First-principles data

With r²SCAN, we obtain for the (11-20) surface of intermetallic Fe<sub>7</sub>Co (space group P-6m2, No. 187) (film 3.6 angstroms in thickness) (remark: doubtful: the cells may differ in a second way, such as a distortion that only some of them made, so their differences needn't come from the stated change) a magnetization M of 2.85 μ_B/atom.

Calculations on neutral interstitial Hf in intermetallic Hf<sub>5</sub>Co<sub>2</sub>Au (space group I4/mcm, No. 140) (32-atom supercell, elemental reference states) with r²SCAN (remark: doubtful) yield a formation energy of 2.78 eV.

With GGA-PBEsol, we obtain for intermetallic LaScPd<sub>2</sub> (space group P4/mmm, No. 123) (remark: without LO-TO splitting) an ω<sub>max</sub>(Γ) of 218 cm-1.

With r2SCAN+rVV10, we obtain for a neutral H interstitial in magnesium zinc oxide (MgZn<sub>2</sub>O<sub>3</sub>) (space group P-3m1, No. 164) (48-atom supercell, elemental reference states) (remark: doubtful) a formation energy of 2.66 eV.

Calculations on intermetallic Ti<sub>4</sub>CoAg (space group P4/mmm, No. 123) with GGA-PBEsol yield a ΔH<sub>f</sub> of -0.20 eV/atom.

Calculations on the (010) surface of calcium bismuth oxide (CaBiO<sub>3</sub>) (space group P2<sub>1</sub>/c, No. 14) (film 12.0 angstroms in thickness) with LDA yield a computed E<sub>gap</sub> of 1.88 eV.

With r2SCAN+D3(BJ)-ATM, we obtain for a Bi dopant on a S site (site 2 of 6) in Zn<sub>5</sub>Hg<sub>2</sub>S<sub>6</sub>Te (space group R3m, No. 160) (1 of 18 replaced) (remark: doubtful: it includes the strain energy of another functional's geometry) a substitution energy of 2.04 eV.

With HSE, we obtain for a neutral Sc-on-Cr antisite defect in intermetallic ScWCr<sub>4</sub> (space group F-43m, No. 216) (24-atom supercell, elemental reference states) (remark: doubtful: it includes the strain energy of another functional's geometry) a formation energy of 0.85 eV.